Calculated properties

Crystal & Space group & System & Functional & Remark & Result & experimental value \\
\hline
mercuric peroxide & C2/m, monoclinic & - & r2SCAN+rVV10 & - & electric field gradient Vzz at Hg -51.3 ×10²¹ V/m²; EFG asymmetry parameter η at the Hg site 0.70; modulus of the mercury nuclear quadrupole coupling e²Qq/h 480 MHz; Hg NQR frequency ν_NQR (highest line) 259 MHz & - \\
tetragonal Bi2O2Se(101) grown on orthorhombic ZnCl2(010) & - & - & r2SCAN+rVV10 with HSE06 band edges & - & conduction-band offset (Bi2O2Se minus ZnCl2) -2.93 eV & - \\
Ca8IrGa2 & C2/m, monoclinic & Ir-193 Moessbauer spectrometry & r2SCAN & - & Ir Mössbauer ΔEQ 1.08 mm/s; electric field gradient Vzz at Ir 6.94 ×10²¹ V/m²; EFG asymmetry parameter η at the Ir site 0.17 & - \\
VPd14Ga & P4/mmm, tetragonal & - & r2SCAN with spin–orbit coupling & - & MCA constant -0.069 MJ/m³; MAE -0.10 meV per magnetic atom & - \\
LiMnVO4 & Cmcm, orthorhombic & - & r2SCAN with spin–orbit coupling & - & MCA constant 0.0016 MJ/m³; MAE 0.0008 meV per magnetic atom & - \\
neptunyl(VI) fluoride & R-3m, rhombohedral & - & r2SCAN+rVV10 & - & occupied F 2p band centre relative to the VBM -4.02 eV & - \\
Sc2FeIn & P4/mmm, tetragonal & - & r2SCAN & - & shear modulus μ 39.2 GPa; tensile modulus 100 GPa; universal anisotropy factor AU 0.29 & - \\
Ti3O3N2 & Cmcm, orthorhombic & - & GW (G₀W₀@r2SCAN) & - & computed E_gap 2.55 eV & - \\
YMnIn5 & P4/mmm & - & r2SCAN with spin–orbit coupling & - & μ_orb of Mn (spins ∥ c) -0.003 μ_B; orbital moment per Y atom (M ∥ a) -0.011 μ_B; orbital moment per Mn atom (M ∥ a) 0.011 μ_B & - \\
orthorhombic CuSe2(010)/monoclinic BiS2(110) & - & - & r2SCAN+rVV10 with HSE06 band edges & this method failed a lab check: a barrier's change between two metals on one substrate & n-type Schottky barrier 0.84 eV & - \\
iron(II) dihydrogen pyrophosphate & C2/c, monoclinic & 600 K & r2SCAN+U & - & phonon thermal conductivity in the b direction inside one 100 nm grain 2.3 W m⁻¹ K⁻¹; lattice contribution to the thermal conductivity along c within one grain of size 100 nm 1.8 W m⁻¹ K⁻¹ & - \\
Na2SrIrO4 & I-4m2 & - & r2SCAN & - & electric field gradient Vzz at Ir 56.3 ×10²¹ V/m²; EFG asymmetry parameter η at the Ir site 0.00 & - \\
Ta3W(PO4)6 & R3, rhombohedral & 300 K & r2SCAN+U & - & κph ∥ a 1.8 W m⁻¹ K⁻¹; lattice thermal conductivity along [010] 1.8 W m⁻¹ K⁻¹; κ_lat (c axis) 1.5 W m⁻¹ K⁻¹ & - \\
Co5Pt & P4/mmm & - & r2SCAN & - & ratio of bulk modulus to shear modulus 2.24 & - \\
BaCuAuSn2 & I-4m2, tetragonal & - & r2SCAN & - & electric field gradient Vzz at Au -2.37 ×10²¹ V/m²; EFG asymmetry parameter η at the Au site 0.00; modulus of the gold nuclear quadrupole coupling e²Qq/h 31.3 MHz; Au NQR frequency ν_NQR (highest line) 15.7 MHz & - \\
Ba2MgPd & R3m, rhombohedral & - & r2SCAN+rVV10 & - & total DOS at the Fermi energy 0.46 per eV per atom; Sommerfeld parameter γ from the bare DOS at EF 4.28 mJ/(mol K²) & - \\
Sc2Mo3Si4 & Pnma, orthorhombic & mobile electrons & r2SCAN with spin–orbit coupling & The undoped crystal's own electrons and holes change the coefficient by 10 μV/K or more up to 10²¹ per cm³ at 300 K, up to 10²¹ at 600 K and up to 10²¹ at 900 K, and the second set's often at heavier doping and lower temperature too. Those values, of which some even have their sign reversed, hang on the overlap, and on giving electrons and holes the same relaxation time & Seebeck coefficient (1e+20 cm⁻³ doping, 300 K) -3 μV/K & - \\
Nb2Co3Ge & P63/mmc, hexagonal & - & r2SCAN with spin–orbit coupling & - & MCA constant -2.41 MJ/m³; MAE -0.41 meV per magnetic atom & - \\
Sc2Mn3Fe & Cmcm, orthorhombic & - & r2SCAN with spin–orbit coupling & - & orbital moment per Fe atom (M ∥ a) 0.044 μ_B; μ_orb of Fe (spins ∥ c) 0.046 μ_B & - \\
Y6RuSb2 & P-62m, hexagonal & - & r2SCAN+rVV10 & - & modulus of the antimony nuclear quadrupole coupling e²Qq/h 33.6 MHz & - \\
MnSi on β-Ga2O3(100) & - & - & r2SCAN & - & γ_int 1.80 J/m^2 & - \\
calcium carbodiimide & R-3m, rhombohedral & Mn_Ca, in the growth limit that most favours this defect & r2SCAN with HSE06 band edges & - & formation energy E_f of the defect with charge +2 for a Fermi level at the top of the valence band -0.30 eV; formation energy E_f of the defect with charge +1 for a Fermi level at the top of the valence band 0.18 eV; formation energy E_f of the defect with charge 0 for a Fermi level at the top of the valence band 1.31 eV & - \\
Cs2CuHgBr5 & Cmc21, orthorhombic & - & r2SCAN+rVV10 & - & electric field gradient Vzz at Hg -19.9 ×10²¹ V/m²; EFG asymmetry parameter η at the Hg site 0.43 & - \\
Ba2V2Te2O11 & P21/m, monoclinic & at the r2SCAN geometry & G₀W₀@r2SCAN & - & computed E_gap 5.19 eV & - \\
yttrium oxytungstate & P212121, orthorhombic & W_Y, Wyckoff 4a (0.02, 0.1, 0.47), at the chemical potential limit that most favors the defect & r2SCAN with HSE06 band edges & - & formation energy E_f of the defect with charge -3 for a Fermi level at the top of the valence band 15.43 eV & - \\
MgGeTeO6 & P-31c & Co on Mg's site & r2SCAN with HSE06 band edges & - & classical NMP barrier (e⁻ capture, initial charge state +1) 1.97 eV & - \\
BaTeF6 & Fdd2, orthorhombic & hole carriers & HSE06 with spin–orbit coupling & The holes are so heavy that they may hop rather than move in bands, which the calculation assumes & Seebeck coefficient (1e+18 cm⁻³ doping, 900 K) 823 μV/K; Seebeck coefficient (1e+19 cm⁻³ doping, 900 K) 624 μV/K; Seebeck coefficient (1e+20 cm⁻³ doping, 900 K) 426 μV/K; Seebeck coefficient (1e+21 cm⁻³ doping, 900 K) 226 μV/K & - \\
MnNi4Sb & C2/m, monoclinic & - & r2SCAN with spin–orbit coupling & - & MCA constant 0.65 MJ/m³; MAE 0.30 meV per magnetic atom & - \\
BaGa2Ge2O8 & P21/c, monoclinic & F_O, 4e (0.43, 0.19, 0.57), under optimal growth conditions for forming this defect & r2SCAN with HSE06 band edges & - & defect formation energy E^f for a mid-gap Fermi level 0.48 eV & - \\
magnesium tellurite molybdate & P21212, orthorhombic & 300 K & r2SCAN+rVV10 & - & median group velocity of heat-carrying phonons along the direction of lowest thermal conductivity 1.5 km/s & - \\
C10H22MnN4O16P4 & P-1, triclinic & - & r2SCAN with spin–orbit coupling & - & MCA constant 0.0059 MJ/m³; MAE 0.019 meV per magnetic atom & - \\
zinc(II) oxide & P63mc, hexagonal & - & GW (G₀W₀@r2SCAN) & - & computed E_gap 3.04 eV & ZnO (hexagonal): band gap = 3.3 eV (298 K, direct, approximate) \\